Computed values

PBEsol gives neutral H_i in Ge2 Mg1 O7 Zr1 [C2] (cell size N_atoms = 33) (remark: doubtful: two programs disagree under PBEsol) a maximum local spin moment of 0.572 Bohr magnetons. WC predicts that neutral Va_S (site 2 of 3) in As3 Co3 Ni1 S5 [R3] (cell size N_atoms = 24) has a density of electronic states g(E) within roughly 0.4 eV on either side of the Fermi level of 0.445 states/eV per atom.